transition-state theory on rev-vdW-DF2//r²SCAN+rVV10 run on unpassivated NiAl(110) surface, etch step HCl(g) → Cl (on 1 Al and 2 Ni) + H (on 1 Al and 1 Ni) (HCl breaking its H-Cl bond), in-plane supercell area: 0.92 nm2 (remark: not checked against measurements) finished: log10 of the gas-surface reaction rate per open site in s⁻¹ at 1 Torr and 250 °C, gas phase as the initial state = 4.9, log10 of the gas-surface reaction rate per open site in s⁻¹ at 1 Torr and 600 °C, gas phase as the initial state = 4.4, log10 of the rate constant (s⁻¹) from the adsorbed state at 25 °C = 11.2, log10 of the rate constant (s⁻¹) from the adsorbed state at 250 °C = 11.5
r²SCAN molecular dynamics run on α-cristobalite SiO2(101) with 4.9 Si-H per nm², recoil ejection of H from the surface, single trajectory, topmost H bonded to 1 surface Si atom and given 4.518 eV of kinetic energy along the outward normal, 1.63 nm² supercell, T = 0 K finished: vertical rise Δz of H at 1.93 fs = 0.53 Å, vertical rise Δz of H at 4.42 fs = 1.05 Å, vertical rise Δz of H at 8.16 fs = 1.56 Å, vertical rise Δz of H at 13.55 fs = 2.06 Å
PBEsol ΔSCF on r²SCAN+rVV10 geometries run on bare monoclinic ZrO2(-111), Hf atom (in Cl2Hf; bonded to 2 Cl, and to 3 O of the surface) of the adsorbed product of the step HfCl3* → HfCl2* + Cl* (earlier: HfCl4 dissociates at its bond to Cl), coverage 0.75 per nm² (remark: not checked against measurements; the product may have lower forms; less sure for a transition metal in a compound) finished: ΔBE(Hf 4f7/2) vs. gas-phase HfCl4 (reference Hf bonded to 4 Cl) = -2.31 eV
DFT (r2SCAN) run on a-InGaZnO4 (cooling rate 3 K/ps), O atom (of a hydroxyl; neighbours Zn at 1.97 Å (which has 4 O), Zn at 1.99 Å (5 O); H at 0.972 Å; 0.97 Å from the defect) at interstitial H (charge +1; as a hydroxyl; nearest metals Zn at 2.4 Å, Zn at 2.5 Å, In at 2.7 Å, Ga at 2.7 Å and Zn at 2.8 Å) (remark: such values missed their lab check; a learned potential made the glass; includes a lasting rearrangement of the glass; the sign means little, as η is near 1) finished: oxygen-17 quadrupolar coupling C_Q = 6.35 MHz, quadrupole asymmetry parameter η = 0.98
r²SCAN+rVV10 run on GaN (wurtzite), Y content 25% of cation sites, σ = 0, single SQS configuration, Ga36Y12N48 (remark: not checked against measurements) finished: c-axis longitudinal speed of sound under open-circuit conditions = 6.85 km/s
DFT (r2SCAN) run on amorphous mixed oxide of indium, gallium and zinc in the atomic proportions 2:1:3, O atom (bonded to 2 In, 1 Ga and 1 Zn; 3.31 Å from the defect) at an O vacancy holding one H (charge +1; as H on metal; the missing O was bonded to 2 In and 1 Zn; nearest metals Zn at 1.8 Å, In at 2.0 Å, In at 2.3 Å, In at 3.3 Å and Zn at 3.5 Å) (remark: such values missed their lab check; a learned potential made the glass) finished: oxygen-17 quadrupolar coupling C_Q = 3.70 MHz, quadrupole asymmetry parameter η = 0.77
HISS run on defect-free O site near the amorphous Al2O3/bixbyite In2O3(001) heterointerface, 0.0 Å into the amorphous Al2O3 from interface 2, total charge +1, reaction: O-H → H on another O, sought towards the channel's middle (remark: one path at one site in one model; the products have a lower arrangement; not checked against measurements) finished: reverse barrier = 0.96 eV, energy of the final state relative to the initial state = -0.81 eV
r²SCAN ΔSCF on r²SCAN+rVV10 geometries run on aminated monoclinic HfO2(001) (bridging NH2: 3.8 nm⁻², bridging OH: 3.8 nm⁻²), C atom (in C3H9Si; bonded to 3 H and Si; one of 3 alike) of the adsorbed product of the step N-H* + SiMe3(NMe2) → N-SiMe3* + HNMe2, adsorbed at a surface density of 0.95 × 10¹⁴ per cm² (remark: its lab check passed, but had no case like this; the surface is metastable, as it has a lower form; the product may have lower forms) finished: C 1s BE (vs. E_vac of the adsorbate-free surface, one-point calibration to experiment) = 288.50 eV